DFT results

AgF2H in R-3m
functional: HSE06@PBE
computed smallest direct gap: 3.527 eV

GaSc2N3 in Cmcm, +3% biaxial strain in the (100) plane, other dimensions held
functional: hybrid DFT (HSE06)
computed smallest direct gap: 2.302 eV

c-TiS₂
functional: hybrid DFT (HSE06)
computed smallest direct gap: 0.220 eV

SiP₂O₇ in P6₃/m, hexagonal, -1% biaxial strain in the (0001) plane
functional: WC
computed smallest direct gap: 6.135 eV

ZnS in P3m1, trigonal, +2% biaxial strain in the (10-10) plane
functional: GW (G₀W₀@r2SCAN)
computed smallest direct gap: 3.364 eV
measured: unstrained ZnS (sphalerite, F-43m): band gap = 3.67 eV

C₉H₅N in P1̄, triclinic, +0.75% biaxial strain in the (001) plane
functional: HSE06+D3(BJ)
computed smallest direct gap: 3.947 eV

LaLuCl2Br4 in C2
functional: HSE06+D3
computed smallest direct gap: 5.449 eV

SnS₂ in R3̄m, rhombohedral, +2.4% uniaxial strain along [1-100]
functional: B1WC
computed smallest direct gap: 2.311 eV
measured: unstrained SnS2 (CdI2 type (C6), P-3m1): smallest direct gap = 2.88 eV (direct transition, optical absorption)

Na₂MgSiS₄ in I4̄2m, tetragonal, on the lattice of Na2MgGeS4
functional: hybrid DFT (HSE06)
computed smallest direct gap: 4.534 eV
hole mass (harmonic mean over directions): 1.001 m_e

PdTeO₃ in P2₁/m, monoclinic
functional: HSE12
computed smallest direct gap: 2.972 eV
median energy of the optical transitions: 7.756 eV

Lu₃O₄At in P4/mmm, tetragonal
functional: DFT (PBEsol)
computed smallest direct gap: 1.188 eV

K₂MgH₄ in I4/mmm, tetragonal
functional: GW (G₀W₀@PBEsol)
computed smallest direct gap: 6.072 eV

VSnIrS6 in Cm
functional: OFR2
computed smallest direct gap: 0.259 eV

ZnCd₂Sn₃O₆ in P4mm, tetragonal, at 2 GPa
functional: PBE0
computed smallest direct gap: 2.279 eV

GaSF in P3m1, at 0.5 GPa
functional: DD-r2SCANH
computed smallest direct gap: 5.702 eV

Si₃Bi₄ in P4̄3m, cubic
functional: DFT (r2SCAN)
computed smallest direct gap: 0.378 eV